First-principles data

crystal; space group; case; theory; remark; result
Al2AsSb; P3m1; +0.5% biaxial strain in the (0001) plane; PBE0; -; calculated energy gap 1.52 eV
CdK₃H₅; I4/mcm, No. 140; -; HISS; -; calculated energy gap 5.03 eV
BaAl₂SiSn; P3m1, No. 156; -; LDA; -; volume 25.7 Å³ per atom
Ga₂In₄P₅As; P3m1, No. 156; -; r2SCAN+rVV10; doubtful: it includes the strain energy of another functional's geometry; E_form -0.35 eV per atom
HfTiSb; I4/mmm, No. 139; -; vdW-DF3-opt2; -; calculated energy gap 0.00 eV
Lu2PbI2; R-3m; -; BEEF-vdW; -; E_form -0.95 eV per atom
Sc₂Se₃; Pnma, No. 62; biaxially strained by +4.5% in the (001) plane; r2SCAN; -; minimum optical phonon frequency ω_min at the Γ point (imaginary modes negative) 41.73 1/cm
LaAuSe2; C2/m; -3% biaxial strain in the (001) plane; r2SCAN; -; volume 29.6 Å³ per atom
PdTi₂; P4/nmm, No. 129; -; r2SCAN; -; "density of states N(E) averaged over approximately EF ± 0.2 eV 1.195 states/eV per atom; direction-averaged ωp 3.664 eV; intraband plasma energy for polarisation parallel to the basal plane 4.217 eV; ρ × λ (directional average) 10.52 10⁻¹⁶ Ω m²; ab-plane ρ × λ 7.949 10⁻¹⁶ Ω m²; out-of-plane (c-axis) ρλ product 29.88 10⁻¹⁶ Ω m²"
Ba₂N₂Te; C2/m, No. 12; -; rev-vdW-DF2; -; density of states N(E) averaged over approximately EF ± 0.2 eV 0.481 states/eV per atom
Zn₄CdMgTe₆; P3m1, No. 156; -; PBEsol; -; B0 45 GPa
Ru₂LaSi₂B; P4/mmm, No. 123; keeping the LaRu₂Al₂B lattice; SCAN; -; density of states N(E) averaged over approximately EF ± 0.2 eV 0.398 states/eV per atom
NbCoSi; F-43m; -; LDA; -; "elastic stiffness coefficient c44 116.9 GPa; Hill-averaged Poisson ratio 0.272; speed of sound (longitudinal, polycrystalline) 7.321 km/s; polycrystalline shear wave velocity 4.096 km/s; elastic Debye temperature θD 561.7 K"
Ag₅Sr; F4̄3m, No. 216; -; HSE06; doubtful: it includes the strain energy of another functional's geometry; E_form -0.14 eV per atom
Zn₂Hg₂Se₃Te; R3m, No. 160; -; HSE06; -; "calculated direct band gap 0.570 eV; hole eff. mass (directional harmonic avg.) 0.145 m₀"
Bi₂Mg₂Ca; P3̄m1, No. 164; biaxially strained by +1.5% in the (0001) plane; HSE06; -; calculated energy gap 0.85 eV